Simulation summary

An O atom (bonded to 2 Ga and 1 Zn at 1.87 to 1.91 Å) in a-Ga-Zn-O (cation ratio Ga:Zn = 2:1) (melt-quench model no. 2, without defects) was studied in HSE06 on r²SCAN geometries (remark: such values missed their lab check; a learned potential made the glass), where its quadrupole coupling C_Q of ¹⁷O equals 5.38 MHz.
SiH3(a) → SiH2(a) + H(a) on the Ru(0001) facet was studied in harmonic transition-state theory on rev-vdW-DF2 (remark: this method missed its lab check on barriers), where its log10 of the backward rate constant in s⁻¹ (300 °C, per site at unit coverages) equals 11.9.
Pt at an Ta site in a-TaN (site average) was studied in RPBE on r²SCAN geometries (remark: not checked against measurements; a learned potential made the glass; some hops differ from the host atom's; some hops don't start from their lowest state; sites were chosen for an easy hop of the host's atom), where its binding energy to a neighbouring Ta vacancy (positive if they attract) equals 0.36 eV and its activation energy of the vacancy hop relative to Ta's own (barrier difference less binding) equals -1.18 eV.
Within RPBE on r²SCAN geometries, ruthenium substituting for carbon in CTi (Fm-3m, #225) (chemical potentials bounded by the elemental phases or spontaneous vacancy formation, competing compounds not considered) (remark: not checked against measurements) is found to have a solution energy (Ti-rich, Ru from bulk Ru) of 5.12 eV and a solution energy (C-rich, Ru from bulk Ru) of 5.62 eV.
the gas-phase dissociative ionization e⁻ + Rh(O2CH) → Rh⁺ + O2CH + 2 e⁻ was studied in ωB97M-V//ωB97X-D3(BJ) (remark: not checked against measurements; an atom's spin-orbit lowering may be too small), where its thermochemical threshold energy at 0 K equals 11.06 eV.
Carbon substituting for oxygen in rutile O2Sn (most favourable atomic arrangement for each defect charge) was studied in HSE06 (remark: not checked against measurements), where its transition level above valence band (+2/-1) equals 2.51 eV, its pressure coefficient of the transition level's height above the valence band (+2/-1) equals 4 meV/GPa and its pressure coefficient of the transition level's depth below the conduction band (+2/-1) equals 51 meV/GPa.
A Ga atom (bonded to 4 O; 3.51 Å from the defect) at an O vacancy (charge 0; the missing O was bonded to 1 In, 1 Ga and 2 Zn; nearest metals Ga at 1.6 Å, Zn at 1.8 Å, In at 2.2 Å, Zn at 2.6 Å and Ga at 3.5 Å) in InGaZnO4 in a low-density amorphous state at 5.53 g/cm³ was studied in r²SCAN (remark: such values missed their lab check; a learned potential made the glass), where its quadrupole coupling C_Q of ⁷¹Ga equals -7.5 MHz and its field-gradient asymmetry η equals 0.66.
Within r²SCAN, nitrogen substituting for oxygen in bixbyite In2O3 (Ia-3, #206) (charge 0, C1 symmetry, atom: the defect's N, with 4 In as neighbours) is found to have a single-atom (Einstein) wavenumber (stiffest axis, with all other atoms held) of 598 cm-1, a single-atom (Einstein) wavenumber (middle axis, with all other atoms held) of 444 cm-1 and a single-atom (Einstein) wavenumber (softest axis, with all other atoms held) of 353 cm-1.
the Al(C2H5)F2···Zn(C2H5)F product complex formed by gas-phase ligand exchange between AlF3 and Zn(C2H5)2 (spin singlet) was studied in PBE0-D3(BJ)//ωB97X-D3(BJ) (remark: not checked against measurements), where its enthalpy at 298 K relative to the separated reactants equals -129.7 kJ/mol.
Within r²SCAN+rVV10, a C atom (in C6H18N3Ti; bonded to 3 H and N; one of 6 alike) of the adsorbed product of the step Ti(NMe2)4 → Ti(NMe2)3* + NMe2* on Mo(110) surface with a 1/2 ML (2×1) oxygen overlayer in threefold sites (at a coverage of 0.89/nm²) (remark: the product may have lower forms) is found to have a shortest bond length C-H of 1.09 Å, a longest bond length C-H of 1.10 Å, a bond length C-N of 1.45 Å and a height above the adsorbate-free surface's top heavy atom of 2.5 Å.
the gas-phase reaction POF3 → PF2O + F was studied in RPBE//PBE0-D3(BJ) (remark: not checked against measurements), where its reaction enthalpy at 298 K equals 536.3 kJ/mol.
Within r²SCAN, polar orthorhombic (Pca21) ZrO2 with Lu on 6.25% of the cation sites and compensating vacancies on 1.56% of the O sites ((001) film at 0% biaxial strain, one quasi-random Zr30Lu2O63 cell) (remark: not checked against measurements) is found to have a lattice constant a of 5.289 Å, a lattice constant b of 5.082 Å and a lattice constant c of 5.120 Å.
Within HSE06, the aluminum-oxygen pair (Al_Si–O_i) in diamond cubic Si (Fd-3m, #227) (charge 0, spin 1/2, about Cs symmetry, nucleus: Si with 4 Si at 2.36 to 2.37 Å, 3.66 Å from the atom with the most spin, mean of 2 alike) (remark: this charge is never the stable one; probably depends on the cell's size; sensitive to the k-mesh; the isotropic part lacks core polarization) is found to have an isotropic ²⁹Si hyperfine coupling a of -7.69 MHz and an axial ²⁹Si hyperfine coupling b (A∥ = a + 2b) of -3.79 MHz.
LiO3Ta (R3c, #161) (LiNbO3-type, (0001)[1-100] shear, other stress components relaxed) was studied in r²SCAN, where its volume change (at 15.8% shear strain) equals 3.9 % and its volume change (at 17.5% shear strain) equals 5.3 %.
Within r²SCAN-D4//ωB97X-D3(BJ), gaseous MoClBr3 (name: tribromochloromolybdenum) (remark: the singlet is spin-contaminated, so the true gap is probably about twice this) is found to have an electronic energy of the singlet relative to the triplet of 0.40 eV.
Within r²SCAN+rVV10, HCl-dosed m-HfO2(-111), initially clean, at an uptake of 6.9 HCl nm⁻² (1.31 nm² supercell) (remark: a rebuilt layer, which a real surface needn't reach) is found to have a mean Bader charge (added H bonded to 1 O) of 0.63 e and a mean H-O bond length (added H bonded to 1 O) of 0.990 Å.